Simulation summary

When MnFeAu4Ag12 (P-1) is calculated with HISS, the magnetic moment per atom is 0.5 μ_B/atom.